Calculated properties

## Ni2CuIn4 (R-3m, #166), on the lattice of Ni2AuIn4
DFT-PBEsol results
calculated energy band gap: 0.00 eV

## Ti4NbN4 (I4/m, #87)
WC results
calculated energy band gap: 0.00 eV

## ordered ScGa0.5Al1.5 (R-3m, #166)
PET-MAD-S 1.6 (machine-learned potential) results
bulk elastic modulus: 98 GPa

## CuZnAlSe3 (Cm, #8)
SevenNet-l3i5 (machine-learned potential) results
Voigt–Reuss–Hill shear modulus: 23.90 GPa
Hill-averaged Young's modulus: 63.47 GPa
polycrystalline Poisson's ratio ν (Hill average): 0.328
longitudinal sound velocity vl (polycrystalline): 4.414 km s⁻¹
polycrystalline shear wave velocity: 2.235 km s⁻¹
θD from the mean sound velocity: 263.4 K

## CdGeI4 (C2/m, #12)
BEEF-vdW results
bulk elastic modulus: 11 GPa

## NiIrCu6 (P4/mmm, #123)
MS-B86bl results
calculated energy band gap: 0.00 eV

## HfNbMo2N4 (P-3m1, #164), P-3m1 order with 33% unlike pairs
DFT (r2SCAN) results
DOS near EF (about ±0.4 eV): 0.498 states/eV per atom
energy per atom referenced to the P3m1 atomic arrangement: 0.010 meV per atom

## CuInSeS (Cc, #9), P1 order with 67% unlike pairs
DFT (r2SCAN) results
volume: 22.8 Å^3/atom

## PtNi4 (I4/m), +2.4% biaxial strain in the (001) plane, other dimensions held
DFT-PBEsol results
nearest-neighbor distance averaged over all atoms: 2.534 Å
minimum first-shell coordination distance d_min of Ni: 2.524 Å
largest Ni–ligand distance in the first coordination shell: 2.620 Å

## Ta2NbGa2 (P4/mbm, #127)
PET-OMat-S (machine-learned potential) results
lowest optical phonon frequency at Γ (imaginary shown as negative): 67.41 cm^-1

## C2H8ClNOSn (P-1)
r2SCAN+D3(BJ) results
formation energy from the elements: -0.22 eV per atom

## lithium stannate (Cmc2_1, #36)
DFT-PBEsol results
polycrystalline shear wave velocity: 2.537 km s⁻¹
θD from the mean sound velocity: 369.4 K

## Li2ZnSi (F-43m, #216)
PET-OMAD-S (machine-learned potential) results
bulk elastic modulus: 59 GPa

## bismuth oxide iodide, atomically thin sheet, +0.75% biaxial strain in its plane
HSE06@PBE results
calculated energy band gap: 2.24 eV

## TaNbCN (R-3m, #166), +1.2% uniaxial strain along [0001]
DFT (r2SCAN) results
volume: 11.1 Å^3/atom

## cinnabar CdTe (P3121)
LDA (VWN) results
calculated energy band gap: 0.00 eV
experiment: CdTe (phase not stated): band gap 1.5 eV (unstressed)

## C7H5NO5 (P-1, #2)
HSE06+D3(BJ) results
conduction-band effective mass: 3.23 mₑ

## stannite Cu2ZnSiTe4
SCAN+rVV10 results
formation energy from the elements: -0.16 eV per atom

## C9H4BrN3S2 (P2_1/c, #14)
PBEsol0 results
calculated Eg^dir: 3.301 eV

## Sr2BO3Br (P321, #150)
DFT-PBEsol results
conduction-band effective mass: 0.50 mₑ

## Mn3GeSn2 (P6/mmm), no spin
DFT-PBEsol results
volume: 16.2 Å^3/atom

## CH4N2O (P21212)
DFT (LDA) results
direction-averaged hole mass mh (harmonic mean): 2.824 mₑ

## NaSrSb (P6_3/mmc, #194), +0.5% uniaxial strain along [1-100]
hybrid DFT (HSE06) results
a-axis length: 5.667 Å
c: 6.906 Å
theoretical density: 4.036 g/cm3
nearest-neighbor distance averaged over all atoms: 3.326 Å
minimum first-shell coordination distance d_min of Sb: 3.263 Å
largest Sb–ligand distance in the first coordination shell: 3.722 Å

## FePtSi (P6_3/mmc, #194)
DFT-PBEsol results
DOS near EF (about ±0.2 eV): 0.878 states/eV per atom
degree of spin polarisation around EF: -61.24 %
maximum local spin moment: 2.407 Bohr magnetons